crystal; theory; breaking Al-N bond distance at the TS [Å]; ν_imag of the transition state (magnitude, slab frozen) [cm⁻¹]; net QTAIM charge on the adsorbate in the transition state [e]; ΔZPE‡ (forward) [eV]
loss of the N(CH3)2 ligand from Al(N(CH3)2)Cl2* to form AlCl2* and N(CH3)2* on the Al-terminated (10-11) surface of Ni2Al3; rev-vdW-DF2; 3.34; 93; -1.56; -0.07